Computed values

Task: estimate the HSE06-D3(BJ)//r2SCAN+rVV10 result for an inhibitor layer of pyridine (bound by pyridine → pyridine*) on a-HfO$_{2}$ (6.7 OH/nm²) (1.19 nm² cell) (remark: r2SCAN+rVV10 missed its lab check on layers' densities and losses; one more molecule would fit; one patch of a glass that a learned potential made; this layer may not form).
Answer: ΔE$_{rxn}$ per added molecule, 0.8 → 1.7 nm⁻² -0.88 eV and ΔE$_{rxn}$ per added molecule, 1.7 → 2.5 nm⁻² -0.67 eV

Task: estimate the optB88-vdW//r2SCAN+rVV10 result for an inhibitor layer of ethanol (bound by EtOH → C2H5O* + ½ H2) on bare copper(111) (1.48 nm² cell) (remark: r2SCAN+rVV10 missed its lab check on layers' densities and losses).
Answer: ΔE$_{rxn}$ per added molecule, 4 → 4.7 nm⁻² -0.25 eV and ΔE$_{rxn}$ per added molecule, 4.7 → 5.4 nm⁻² 0.02 eV

Task: estimate the ωB97M-V//r2SCAN+rVV10 result for an inhibitor layer of trimethylamine (bound by NMe3 → NMe3*) on a-Al$_{2}$O$_{3}$ (7.2 OH/nm²) (1.11 nm² cell) (remark: r2SCAN+rVV10 missed its lab check on layers' densities and losses; another form might fill its gaps; one patch of a glass that a learned potential made; the slab has a lower form; this layer may not form).
Answer: ΔE$_{rxn}$ per added molecule, 0 → 0.9 nm⁻² -1.50 eV and ΔE$_{rxn}$ per added molecule, 0.9 → 1.8 nm⁻² 0.06 eV

Q: What does BEEF-vdW on rev-vdW-DF2 geometries give for an ordered monolayer of the alcohol C4H10O (R-OH → RO* + ½ H2, R = butyl) on (0001) face of bare ruthenium (remark: not checked against measurements; a small difference, which magnifies errors)?
A: The differential reaction energy per molecule from 3.97 to 4.54 molecules/nm² (negative = favorable) is 0.0 eV and the differential reaction energy per molecule from 4.54 to 5.29 molecules/nm² (negative = favorable) is -0.4 eV.